CaY3Bi4 (P2/c, no. 13) by GGA-PBEsol -> density of states within about 0.4 eV of the Fermi level 0.415 states/eV per atom, shear modulus (Hill average) 23.15 GPa, Young's modulus (Hill average) 60.42 GPa, Poisson's ratio (Hill average) 0.305, longitudinal speed of sound in a polycrystal 3.282 km/s, transverse speed of sound in a polycrystal 1.738 km/s
Sc5AlN6 (Cmmm), neutral Li interstitial, 24-atom cell, from the pure elements by r²SCAN -> formation energy 2.74 eV
Cs2Fe4SbP3 (Amm2, no. 38) by HSE (remark: doubtful: it includes the strain energy of another functional's geometry) -> energy of mixing from CsFe2P2 and CsFe2Sb2 in the I4/mmm structure 175.0 meV/atom
BiSbTe3 (R3m) by HSE03 -> theoretical band gap 0.46 eV
Sb3AsN4O4 (P1, no. 1) by r²SCAN -> bulk modulus 27 GPa
Pt2PdZn4 (I4/mmm, no. 139), substitutional Ag on the Zn site, 1 out of 16 by PET-MAD-S 1.6 (machine-learned potential) -> substitution energy 0.90 eV
RuPt (P4/mmm, no. 123) by vdW-DF3-opt1 -> density of states within about 0.2 eV of the Fermi level 1.373 states/eV per atom, mean Fermi velocity 4.746 10⁵ m/s
MoRu5 (Amm2, no. 38) by HSE -> density of states within about 0.4 eV of the Fermi level 0.662 states/eV per atom
BaAgZn2 (R-3m, no. 166) by r²SCAN -> volume 25.7 Å³ per atom
CaTi2O4 (Cmcm), Mn substituting for Ti, 1 in 12 by r²SCAN+rVV10 -> density of states within about 0.4 eV of the Fermi level 0.314 states/eV per atom, spin polarisation near the Fermi level -20.07 %, net spin moment of the cell 3.011 μB, largest spin moment on one atom 4.129 μB
Hf3TiNbN5 (R3m, no. 160) by r²SCAN+D3(BJ) (remark: doubtful) -> density of states within about 0.4 eV of the Fermi level 0.362 states/eV per atom
HfZrMoZn (F-43m, no. 216), (110)-oriented surface, 4.7 Å thick layer by optB88-vdW -> theoretical band gap 0.00 eV
NiRhF6 (P312, no. 149), (11-20)-oriented surface, 9.5 Å thick layer by HISS -> largest spin moment on one atom 1.797 μB
Y4Au3Zn (P4/mmm, no. 123) by PET-OMat-S (machine-learned potential) -> bulk modulus 74 GPa
Sr2MgH6 (P-3m1) by r²SCAN -> formation energy -0.54 eV per atom
NaIrS2 (P-3m1), (11-20) surface, 7.3 Å film by r²SCAN -> surface energy 1.21 J/m²
tetragonal barium tungsten oxide, (001)-oriented surface, 9.4 Å thick layer by GGA-PBEsol -> theoretical band gap 4.59 eV
Ta2Pt2SiGe (Pm) by r²SCAN -> bulk modulus 203 GPa
ScHfIrPd (F-43m, no. 216), neutral Hf antisite on the Ir site, 32-atom supercell, elemental reference states by HSE (remark: doubtful: it includes the strain energy of another functional's geometry) -> formation energy 4.57 eV
W2Al (P-3m1, no. 164) by MS-PBEl -> density of states within about 0.2 eV of the Fermi level 0.493 states/eV per atom, mean Fermi velocity 5.944 10⁵ m/s
TaNb2C3 (P4/nmm, no. 129), (100)-oriented surface, 4.7 Å thick layer by SG4 (remark: doubtful: it includes the strain energy of another functional's geometry) -> surface energy 3.66 J/m²
ordered Cd0.75Hg0.25S (Amm2, no. 38) by TM -> energy of mixing from HgS and CdS in the P42/mnm structure 2.707 meV/atom
ordered In0.4Ga0.6N (I-4m2, no. 119), neutral Cu in an interstitial position, 50-atom supercell, elemental reference states by HSE (remark: doubtful: it includes the strain energy of another functional's geometry) -> formation energy 3.82 eV
CaGe2O5 (P-1, no. 2), substitutional As on the Ge site (site 3 of 3), 1 out of 8 by r²SCAN+D3(BJ) -> net spin moment of the cell 1 μB, largest spin moment on one atom 0.264 μB